HSE06 predicts that F_Te in tetragonal Cd4TeSeS2 in I-42m has a transition level above valence band (+1/0) of 1.57 eV and a transition level below conduction band (+1/0) of 0.02 eV.
r2SCAN with HSE06 band edges gives Li_Be in tetragonal SnBeAg2S4 in I-4 a transition level above valence band (+1/0) of 0.12 eV, a transition level below conduction band (+1/0) of 1.96 eV, a transition level above valence band (0/-1) of 0.16 eV and a transition level below conduction band (0/-1) of 1.92 eV.
HSE06 gives v_Ga in orthorhombic Ga2BaSe4 in Cccm (remark: further charges may be stable) a transition level above valence band (+3/+2) of 0.01 eV, a transition level below conduction band (+3/+2) of 2.81 eV, a transition level above valence band (+2/+1) of 0.67 eV, a transition level below conduction band (+2/+1) of 2.14 eV, a transition level above valence band (+1/-1) of 1.16 eV and a transition level below conduction band (+1/-1) of 1.65 eV.
HSE06 gives v_O in triclinic Pb2B2O5 in P1 (site 1a at 0.9 0.43 0.41) (remark: further charges may be stable) a transition level above valence band (+2/0) of 2.45 eV, a transition level below conduction band (+2/0) of 1.31 eV, a transition level above valence band (0/-2) of 3.35 eV and a transition level below conduction band (0/-2) of 0.41 eV.
PBE0 predicts that La on Zr's site next to Y on Zr's site in ZrSiO4 in I41/amd has a transition level above valence band (0/-1) of 0.84 eV and a transition level above valence band (-1/-2) of 1.18 eV.
HSE06 gives In on Cd's site in Cd2ZnTe3 in Cc (site 4a at 0.0 0.25 0.5) (remark: further charges may be stable) a transition level above valence band (+1/0) of 1.75 eV and a transition level below conduction band (+1/0) of 0.01 eV.
r2SCAN with HSE06 band edges gives v_Cu in rhombohedral Zn3Cu6As4S12 in R3 (site 9b at 0.04 0.59 0) a transition level above valence band (0/-1) of 0.07 eV and a transition level below conduction band (0/-1) of 1.57 eV.
HSE06 predicts that Sr_Cs in anti-CdCl2-type Cs2O has a transition level above valence band (+1/0) of 1.78 eV and a transition level below conduction band (+1/0) of 0.48 eV.
r2SCAN+rVV10 with HSE06 band edges gives v_Ag in monoclinic InAgSeS in Cc a transition level above valence band (0/-1) of 0.05 eV and a transition level below conduction band (0/-1) of 1.17 eV.
HSE06 predicts that interstitial O in Lu3B5O12 in Pmna has a transition level above valence band (+2/+1) of 0.84 eV, a transition level below conduction band (+2/+1) of 6.32 eV, a transition level above valence band (+1/0) of 0.95 eV, a transition level below conduction band (+1/0) of 6.22 eV, a transition level above valence band (0/-1) of 3.69 eV and a transition level below conduction band (0/-1) of 3.48 eV.
HSE06 predicts that a nearest-neighbor F_O–v_Ge pair in quartz-type GeO2 (remark: F_O–v_Ge can rearrange into a lower defect) has a transition level above valence band (0/-1) of 3.01 eV and a transition level below conduction band (0/-1) of 2.46 eV.
DD-RSH-CAM gives Mg_La in monoclinic LaSbS2Br2 in P2_1/c (site 4e at 0.38 0.62 0.26) a transition level above valence band (+1/-1) of 0.87 eV and a transition level below conduction band (+1/-1) of 2.62 eV.